We ran transition-state theory with Eckart tunneling on ωB97M-V//ωB97X-D3(BJ) on the gas-phase ligand exchange TaF5 + SiH2I2 → TaF4I + SiH2FI (remark: not checked against measurements) and found that its log10 of the rate constant in cm³ molecule⁻¹ s⁻¹ (100 °C, high-pressure limit) is -20.9, its log10 of the rate constant in cm³ molecule⁻¹ s⁻¹ (200 °C, high-pressure limit) is -19.6, its log10 of the rate constant in cm³ molecule⁻¹ s⁻¹ (300 °C, high-pressure limit) is -18.8 and its log10 of the rate constant in cm³ molecule⁻¹ s⁻¹ (400 °C, high-pressure limit) is -18.1.

When the gas-phase reaction Si(CH3)2(N(CH3)2)2 + Si(OCH3)(OSiH3)3 → Si(CH3)2(N(CH3)2)(OSi(OSiH3)3) + N(CH3)3 (second reactant: a molecular model of a methoxy group; surface modeled: silica) is calculated with transition-state theory with Eckart tunneling on r2SCAN-D4//ωB97X-D3(BJ) (remark: not checked against measurements), the log10 of the rate constant in cm³ molecule⁻¹ s⁻¹ (100 °C, high-pressure limit) is -52.9, the log10 of the rate constant in cm³ molecule⁻¹ s⁻¹ (200 °C, high-pressure limit) is -45.5, the log10 of the rate constant in cm³ molecule⁻¹ s⁻¹ (300 °C, high-pressure limit) is -40.7 and the log10 of the rate constant in cm³ molecule⁻¹ s⁻¹ (400 °C, high-pressure limit) is -37.2.

We ran transition-state theory with Eckart tunneling on r2SCAN-D4//ωB97X-D3(BJ) on the exchange reaction MoCl5(g) + SiH(CH3)3(g) → MoHCl4(g) + SiCl(CH3)3(g) (remark: not checked against measurements) and found that its log10 of the rate constant in cm³ molecule⁻¹ s⁻¹ (100 °C, high-pressure limit) is -18.2, its log10 of the rate constant in cm³ molecule⁻¹ s⁻¹ (200 °C, high-pressure limit) is -17.6, its log10 of the rate constant in cm³ molecule⁻¹ s⁻¹ (300 °C, high-pressure limit) is -17.1 and its log10 of the rate constant in cm³ molecule⁻¹ s⁻¹ (400 °C, high-pressure limit) is -16.8.

When the exchange reaction SiCl(CH3)3(g) + BH3(g) → SiH(CH3)3(g) + BH2Cl(g) is calculated with transition-state theory with Eckart tunneling on r2SCAN-D4//ωB97X-D3(BJ) (remark: not checked against measurements), the log10 of the rate constant in cm³ molecule⁻¹ s⁻¹ (100 °C, high-pressure limit) is -19.1, the log10 of the rate constant in cm³ molecule⁻¹ s⁻¹ (200 °C, high-pressure limit) is -17.9, the log10 of the rate constant in cm³ molecule⁻¹ s⁻¹ (300 °C, high-pressure limit) is -17.1 and the log10 of the rate constant in cm³ molecule⁻¹ s⁻¹ (400 °C, high-pressure limit) is -16.5.

We ran transition-state theory with Eckart tunneling on ωB97M-V//ωB97X-D3(BJ) on the gas-phase reaction CoCp(CO) + C6H5OH → CoH(OC6H5)Cp(CO) (second reactant: a molecular model of a phenolic hydroxyl; surface modeled: an oxidised carbon mask, or a resist) (remark: not checked against measurements; needs a change of spin, so may be far slower) and found that its log10 of the rate constant in cm³ molecule⁻¹ s⁻¹ (100 °C, singlet path, high-pressure limit) is -29.4, its log10 of the rate constant in cm³ molecule⁻¹ s⁻¹ (200 °C, singlet path, high-pressure limit) is -26.7, its log10 of the rate constant in cm³ molecule⁻¹ s⁻¹ (300 °C, singlet path, high-pressure limit) is -24.9 and its log10 of the rate constant in cm³ molecule⁻¹ s⁻¹ (400 °C, singlet path, high-pressure limit) is -23.7.

We ran transition-state theory with Eckart tunneling on ωB97M-V//ωB97X-D3(BJ) on the gas-phase oxidative addition Rh(Me-amd)(CO)2 + NH3 → RhH(Me-amd)(NH2)(CO)2 (Me-amd: N,N'-dimethylacetamidinate) (remark: this method missed its lab check on rates; may be far slower at low pressure) and found that its log10 of the rate constant in cm³ molecule⁻¹ s⁻¹ (100 °C, high-pressure limit) is -38.4, its log10 of the rate constant in cm³ molecule⁻¹ s⁻¹ (200 °C, high-pressure limit) is -33.2, its log10 of the rate constant in cm³ molecule⁻¹ s⁻¹ (300 °C, high-pressure limit) is -29.7 and its log10 of the rate constant in cm³ molecule⁻¹ s⁻¹ (400 °C, high-pressure limit) is -27.2.

When the exchange reaction BF3(g) + BCl3(g) → BClF2(g) + BCl2F(g) is calculated with transition-state theory with Eckart tunneling on CCSD(T)//ωB97X-D3(BJ) (remark: not checked against measurements), the log10 of the rate constant in cm³ molecule⁻¹ s⁻¹ (100 °C, high-pressure limit) is -24.4, the log10 of the rate constant in cm³ molecule⁻¹ s⁻¹ (200 °C, high-pressure limit) is -22.2, the log10 of the rate constant in cm³ molecule⁻¹ s⁻¹ (300 °C, high-pressure limit) is -20.8 and the log10 of the rate constant in cm³ molecule⁻¹ s⁻¹ (400 °C, high-pressure limit) is -19.8.

When the exchange reaction In(CH3)3(g) + SiCl4(g) → In(CH3)2Cl(g) + SiCl3CH3(g) is calculated with transition-state theory with Eckart tunneling on PBE0-D3(BJ)//ωB97X-D3(BJ) (remark: not checked against measurements), the log10 of the rate constant in cm³ molecule⁻¹ s⁻¹ (100 °C, high-pressure limit) is -28.7, the log10 of the rate constant in cm³ molecule⁻¹ s⁻¹ (200 °C, high-pressure limit) is -25.9, the log10 of the rate constant in cm³ molecule⁻¹ s⁻¹ (300 °C, high-pressure limit) is -24.0 and the log10 of the rate constant in cm³ molecule⁻¹ s⁻¹ (400 °C, high-pressure limit) is -22.7.

We ran transition-state theory with Eckart tunneling on r2SCAN-D4//ωB97X-D3(BJ) on the gas-phase reaction MoO2Br2 + Si(OH)(OSiH3)3 → MoO(OSi(OSiH3)3)(OH)Br2 (second reactant: a molecular model of a lone silanol; surface modeled: silica) (remark: not checked against measurements) and found that its log10 of the rate constant in cm³ molecule⁻¹ s⁻¹ (100 °C, high-pressure limit) is -24.4, its log10 of the rate constant in cm³ molecule⁻¹ s⁻¹ (200 °C, high-pressure limit) is -23.1, its log10 of the rate constant in cm³ molecule⁻¹ s⁻¹ (300 °C, high-pressure limit) is -22.2 and its log10 of the rate constant in cm³ molecule⁻¹ s⁻¹ (400 °C, high-pressure limit) is -21.5.

When the silylation channel of the gas-phase MoO2Cl2 + SiHCl3 reaction leading to MoO2(SiCl3)Cl + HCl is calculated with transition-state theory with Eckart tunneling on r2SCAN-D4//ωB97X-D3(BJ) (remark: not checked against measurements), the log10 of the rate constant in cm³ molecule⁻¹ s⁻¹ (100 °C, high-pressure limit) is -37.6, the log10 of the rate constant in cm³ molecule⁻¹ s⁻¹ (200 °C, high-pressure limit) is -32.7, the log10 of the rate constant in cm³ molecule⁻¹ s⁻¹ (300 °C, high-pressure limit) is -29.5 and the log10 of the rate constant in cm³ molecule⁻¹ s⁻¹ (400 °C, high-pressure limit) is -27.2.

We ran transition-state theory with Eckart tunneling on PBE0-D3(BJ)//ωB97X-D3(BJ) on the gas-phase abstraction MoO2(acac)2 + H → MoO2(CH3C(O)CHC(CH2)O)(acac) + H2 (acac: acetylacetonate) (remark: not checked against measurements) and found that its log10 of the rate constant in cm³ molecule⁻¹ s⁻¹ (100 °C, high-pressure limit) is -12.9, its log10 of the rate constant in cm³ molecule⁻¹ s⁻¹ (200 °C, high-pressure limit) is -12.5, its log10 of the rate constant in cm³ molecule⁻¹ s⁻¹ (300 °C, high-pressure limit) is -12.2 and its log10 of the rate constant in cm³ molecule⁻¹ s⁻¹ (400 °C, high-pressure limit) is -11.9.

We ran transition-state theory with Eckart tunneling on PBE0-D3(BJ)//ωB97X-D3(BJ) on the gas-phase ligand exchange Co(acac)2 + BH3 → CoH(acac) + BH2OC(CH3)(CHC(CH3)(O)) (acac: acetylacetonate) (remark: not checked against measurements) and found that its log10 of the rate constant in cm³ molecule⁻¹ s⁻¹ (100 °C, high-pressure limit) is -14.7, its log10 of the rate constant in cm³ molecule⁻¹ s⁻¹ (200 °C, high-pressure limit) is -14.5, its log10 of the rate constant in cm³ molecule⁻¹ s⁻¹ (300 °C, high-pressure limit) is -14.3 and its log10 of the rate constant in cm³ molecule⁻¹ s⁻¹ (400 °C, high-pressure limit) is -14.1.

We ran transition-state theory with Eckart tunneling on PBE0-D3(BJ)//ωB97X-D3(BJ) on the exchange reaction VCl4(g) + Al(CH3)3(g) → V(CH3)Cl3(g) + Al(CH3)2Cl(g) (remark: not checked against measurements; part of the path wasn't followed, so the barrier may be higher; overstated, as the saddle lies below the reactants) and found that its log10 of the rate constant in cm³ molecule⁻¹ s⁻¹ (100 °C, high-pressure limit) is -12.9, its log10 of the rate constant in cm³ molecule⁻¹ s⁻¹ (200 °C, high-pressure limit) is -13.3, its log10 of the rate constant in cm³ molecule⁻¹ s⁻¹ (300 °C, high-pressure limit) is -13.5 and its log10 of the rate constant in cm³ molecule⁻¹ s⁻¹ (400 °C, high-pressure limit) is -13.7.

When the gas-phase abstraction Cu(iPr-amd) + OH → Cu(CH3CH(CH3)NC(CH2)NCH(CH3)CH3) + H2O (iPr-amd: N,N'-diisopropylacetamidinate) is calculated with transition-state theory with Eckart tunneling on PW6B95-D3(BJ)//ωB97X-D3(BJ) (remark: not checked against measurements; overstated, as the saddle lies below the reactants; the pair may be trapped as a complex), the log10 of the rate constant in cm³ molecule⁻¹ s⁻¹ (100 °C, high-pressure limit) is -9.3, the log10 of the rate constant in cm³ molecule⁻¹ s⁻¹ (200 °C, high-pressure limit) is -9.2, the log10 of the rate constant in cm³ molecule⁻¹ s⁻¹ (300 °C, high-pressure limit) is -9.4 and the log10 of the rate constant in cm³ molecule⁻¹ s⁻¹ (400 °C, high-pressure limit) is -9.7.

We ran transition-state theory with Eckart tunneling on PBE0-D3(BJ)//ωB97X-D3(BJ) on the gas-phase protolysis MoO2Cl2 + CH3OH → MoO2(CH3O)Cl + HCl (remark: the same calculation in ωB97M-V missed its lab check on rates) and found that its log10 of the rate constant in cm³ molecule⁻¹ s⁻¹ (100 °C, high-pressure limit) is -17.9, its log10 of the rate constant in cm³ molecule⁻¹ s⁻¹ (200 °C, high-pressure limit) is -17.2, its log10 of the rate constant in cm³ molecule⁻¹ s⁻¹ (300 °C, high-pressure limit) is -16.6 and its log10 of the rate constant in cm³ molecule⁻¹ s⁻¹ (400 °C, high-pressure limit) is -16.2.

When OsO4 + NH3 → OsO2(NH2O)(OH) (addition, gas phase) is calculated with transition-state theory with Eckart tunneling on PW6B95-D3(BJ)//ωB97X-D3(BJ) (remark: not checked against measurements; may be far slower at low pressure), the log10 of the rate constant in cm³ molecule⁻¹ s⁻¹ (100 °C, high-pressure limit) is -34.6, the log10 of the rate constant in cm³ molecule⁻¹ s⁻¹ (200 °C, high-pressure limit) is -30.0, the log10 of the rate constant in cm³ molecule⁻¹ s⁻¹ (300 °C, high-pressure limit) is -27.0 and the log10 of the rate constant in cm³ molecule⁻¹ s⁻¹ (400 °C, high-pressure limit) is -24.8.

We ran transition-state theory with Eckart tunneling on ωB97M-V//ωB97X-D3(BJ) on the gas-phase reaction Hf(CH3)2Cp2 + SiH3NHSiH3 → Hf(N(SiH3)2)(CH3)Cp2 + CH4 (second reactant: a molecular model of an imide bridge; surface modeled: silicon nitride) (remark: not checked against measurements) and found that its log10 of the rate constant in cm³ molecule⁻¹ s⁻¹ (100 °C, high-pressure limit) is -25.9, its log10 of the rate constant in cm³ molecule⁻¹ s⁻¹ (200 °C, high-pressure limit) is -24.2, its log10 of the rate constant in cm³ molecule⁻¹ s⁻¹ (300 °C, high-pressure limit) is -23.0 and its log10 of the rate constant in cm³ molecule⁻¹ s⁻¹ (400 °C, high-pressure limit) is -22.1.

We ran transition-state theory with Eckart tunneling on r2SCAN-D4//ωB97X-D3(BJ) on the gas-phase reaction MoOCl4 + Si(OH)2(OSiH3)2 → MoO(OSi(OH)(OSiH3)2)Cl3 + HCl (second reactant: a molecular model of a geminal silanol; surface modeled: silica) (remark: not checked against measurements) and found that its log10 of the rate constant in cm³ molecule⁻¹ s⁻¹ (100 °C, high-pressure limit) is -17.3, its log10 of the rate constant in cm³ molecule⁻¹ s⁻¹ (200 °C, high-pressure limit) is -17.2, its log10 of the rate constant in cm³ molecule⁻¹ s⁻¹ (300 °C, high-pressure limit) is -17.1 and its log10 of the rate constant in cm³ molecule⁻¹ s⁻¹ (400 °C, high-pressure limit) is -17.0.

We ran transition-state theory with Eckart tunneling on PBE0-D3(BJ)//ωB97X-D3(BJ) on the gas-phase ligand exchange MoO2(acac)2 + AlH3 → MoH(O)2(acac) + AlH2(acac) (acac: acetylacetonate) (remark: not checked against measurements; in ωB97M-V at 300 °C it's limited by collisions, so only an upper bound; overstated, as the saddle lies below the reactants; a second search found a slower path, over a saddle) and found that its log10 of the rate constant in cm³ molecule⁻¹ s⁻¹ (100 °C, high-pressure limit) is -9.4, its log10 of the rate constant in cm³ molecule⁻¹ s⁻¹ (200 °C, high-pressure limit) is -9.3, its log10 of the rate constant in cm³ molecule⁻¹ s⁻¹ (300 °C, high-pressure limit) is -9.4 and its log10 of the rate constant in cm³ molecule⁻¹ s⁻¹ (400 °C, high-pressure limit) is -9.8.

When the gas-phase protolysis SiCl4 + CH3CH(CH3)OH → SiCl3OCH(CH3)2 + HCl is calculated with transition-state theory with Eckart tunneling on r2SCAN-D4//ωB97X-D3(BJ) (remark: the same calculation in ωB97M-V missed its lab check on rates; part of the path wasn't followed, so the barrier may be higher), the log10 of the rate constant in cm³ molecule⁻¹ s⁻¹ (100 °C, high-pressure limit) is -22.2, the log10 of the rate constant in cm³ molecule⁻¹ s⁻¹ (200 °C, high-pressure limit) is -20.7, the log10 of the rate constant in cm³ molecule⁻¹ s⁻¹ (300 °C, high-pressure limit) is -19.7 and the log10 of the rate constant in cm³ molecule⁻¹ s⁻¹ (400 °C, high-pressure limit) is -19.0.

When the gas-phase reaction SiCl3(CH2CH2CH3) + SiH3OH → SiCl2(OSiH3)(CH2CH2CH3) + HCl (second reactant: a molecular model of a lone silanol, in its smallest model; surface modeled: silica) is calculated with transition-state theory with Eckart tunneling on PBE0-D3(BJ)//ωB97X-D3(BJ) (remark: not checked against measurements; part of the path wasn't followed, so the barrier may be higher), the log10 of the rate constant in cm³ molecule⁻¹ s⁻¹ (100 °C, high-pressure limit) is -23.9, the log10 of the rate constant in cm³ molecule⁻¹ s⁻¹ (200 °C, high-pressure limit) is -22.1, the log10 of the rate constant in cm³ molecule⁻¹ s⁻¹ (300 °C, high-pressure limit) is -20.9 and the log10 of the rate constant in cm³ molecule⁻¹ s⁻¹ (400 °C, high-pressure limit) is -20.1.

We ran transition-state theory with Eckart tunneling on PW6B95-D3(BJ)//ωB97X-D3(BJ) on the bimolecular gas-phase abstraction step SiH3 + MoBr4 → SiH3Br + MoBr3 (remark: not checked against measurements; in ωB97M-V at 300 °C it's limited by collisions, so only an upper bound; overstated, as the saddle lies below the reactants) and found that its log10 of the rate constant in cm³ molecule⁻¹ s⁻¹ (100 °C, high-pressure limit) is -9.4, its log10 of the rate constant in cm³ molecule⁻¹ s⁻¹ (200 °C, high-pressure limit) is -9.3, its log10 of the rate constant in cm³ molecule⁻¹ s⁻¹ (300 °C, high-pressure limit) is -9.4 and its log10 of the rate constant in cm³ molecule⁻¹ s⁻¹ (400 °C, high-pressure limit) is -9.6.

When MoOF4 + BH3 → MoH(BH2O)F4 (addition, gas phase) is calculated with transition-state theory with Eckart tunneling on PBE0-D3(BJ)//ωB97X-D3(BJ) (remark: not checked against measurements; may be far slower at low pressure), the log10 of the rate constant in cm³ molecule⁻¹ s⁻¹ (100 °C, high-pressure limit) is -16.0, the log10 of the rate constant in cm³ molecule⁻¹ s⁻¹ (200 °C, high-pressure limit) is -15.3, the log10 of the rate constant in cm³ molecule⁻¹ s⁻¹ (300 °C, high-pressure limit) is -14.9 and the log10 of the rate constant in cm³ molecule⁻¹ s⁻¹ (400 °C, high-pressure limit) is -14.5.

When the gas-phase silylation SiHCl3 + SiHCl3 → Si2Cl6 + H2 is calculated with transition-state theory with Eckart tunneling on r2SCAN-D4//ωB97X-D3(BJ) (remark: not checked against measurements), the log10 of the rate constant in cm³ molecule⁻¹ s⁻¹ (100 °C, high-pressure limit) is -52.0, the log10 of the rate constant in cm³ molecule⁻¹ s⁻¹ (200 °C, high-pressure limit) is -44.3, the log10 of the rate constant in cm³ molecule⁻¹ s⁻¹ (300 °C, high-pressure limit) is -39.1 and the log10 of the rate constant in cm³ molecule⁻¹ s⁻¹ (400 °C, high-pressure limit) is -35.5.